DFT results

r2SCAN+rVV10 on r2SCAN geometries gives the recoil ejection of HfF4 from the surface of amorphous HfO2 bearing F, in a rearranged configuration (kick along the outward normal to the group HfF4 as a whole with ligands that it shared with its neighbours, which has 2 Hf-O and 3 F-Hf bonds to the surface and whose Hf lies 1.90 Å below the highest atom, 1.19 nm² cell at 0 K) (remark: not checked against measurements; a learned potential made the glass) a frozen-atom removal energy (to take neutral HfF4 far away with every atom frozen) of 13.37 eV.

r2SCAN meta-GGA gives the recoil ejection of Al(OH) from the surface of AlN (10-10) bearing one OH on every topmost Al atom and one H on every topmost N atom (kick along the outward normal to the group Al(OH) as a whole, which has 3 Al-N bonds to the surface and whose Al lies 2.16 Å below the highest atom, 0.93 nm² cell at 0 K) (remark: not checked against measurements) a frozen-atom removal energy (to take neutral Al(OH) far away with every atom frozen) of 9.78 eV.

r2SCAN+rVV10 on r2SCAN geometries gives the recoil ejection of H from the surface of silicon (100) (clean p(2×2) asymmetric-dimer starting surface, HBr uptake 6.8 nm⁻²) (kick along the outward normal to the H atom, which has 1 H-Si bond to the surface and lies 1.61 Å below the highest atom, 1.18 nm² cell at 0 K) (remark: the same calculation in r2SCAN missed its lab check on differences between elements' cohesive energies) a frozen-atom removal energy (to take neutral H far away with every atom frozen) of 3.65 eV.

r2SCAN meta-GGA gives the recoil ejection of Si from the surface of reconstructed, unterminated β-Si3N4(0001) slab (kick 50° from the outward normal at a random open azimuth to the Si atom, which has 3 Si-N bonds to the surface and lies 0.66 Å below the highest atom, 1.50 nm² cell at 0 K) (remark: not checked against measurements) a frozen-atom removal energy (to take neutral Si far away with every atom frozen) of 13.12 eV.

r2SCAN meta-GGA gives the recoil ejection of O from the surface of surface obtained by adding 1.1 O atoms per nm² to bare Al(110) (kick along the outward normal to the O atom, which has 3 O-Al bonds to the surface and is outermost, 0.90 nm² cell at 0 K) (remark: this method missed its lab check on differences between elements' cohesive energies) a frozen-atom removal energy (to take neutral O far away with every atom frozen) of 7.09 eV.

r2SCAN meta-GGA predicts that the recoil ejection of Mo from the surface of initially bare Mo(110), then modified (added Cl: 4.8 per nm²) (kick along the outward normal to the Mo atom, which has 10 Mo-Mo and 2 Mo-Cl bonds to the surface and lies 1.82 Å below the highest atom, 0.84 nm² cell at 0 K) (remark: this method missed its lab check on differences between elements' cohesive energies) has a frozen-atom removal energy (to take neutral Mo far away with every atom frozen) of 6.92 eV.

PBEsol on r2SCAN geometries gives the recoil ejection of F from the surface of amorphous SiO2 with free surface OH in reconstructed form, with HF added at 0.7 per nm² (kick along the outward normal to the F atom, which has 1 F-Si bond to the surface and is outermost, 1.45 nm² cell at 0 K) (remark: not checked against measurements; a learned potential made the glass) a frozen-atom removal energy (to take neutral F far away with every atom frozen) of 7.39 eV.

RPBE on r2SCAN geometries predicts that the recoil ejection of AlF from the surface of fluorinated α-Al2O3(0001), with 15.3 bridging F per nm², then modified (O replaced by 2 F: 2.2 per nm²) (kick along the outward normal to the group AlF as a whole, which has 4 Al-F bonds to the surface and whose Al lies 1.34 Å below the highest atom, 1.37 nm² cell at 0 K) (remark: not checked against measurements) has a frozen-atom removal energy (to take neutral AlF far away with every atom frozen) of 11.49 eV.